First-principles data

Compound	System	Method	Remark	Result
biaxially strained H-covered Si(001)-(2×1), ε = +1.5%	reaction BH3(g) + H* → BH2* + H2(g) (exchange with a surface group; the two bonds swap partners) at a surface Si atom, 2.44 nm² surface cell	HSE06-D3(BJ)//r²SCAN+rVV10	not checked against measurements; a higher saddle may lie on the way; no saddle was found	activation barrier relative to the adsorbed state 0.83 eV; overall energy barrier including desorption (largest rise from any state to a later one) 0.83 eV
hydroxylated α-cristobalite SiO2(101) with 4.9 single silanols per nm²	reaction O-H* + MoOCl4 → O-MoCl4(OH)* (addition across a double bond), 1.63 nm² surface cell	r²SCAN+rVV10	not checked against measurements; a higher saddle may lie on the way	activation barrier relative to the adsorbed state 1.09 eV; E_TS relative to separated reactants 0.16 eV; reverse barrier height E_b,rev 0.55 eV; overall barrier height, largest energy difference between any state and a later, higher one 1.09 eV